{"formula": "CuMgO3", "sg": "R-3", "xc": "rev-vdW-DF2+U", "highest spin moment of any atom [μB]": 0.493}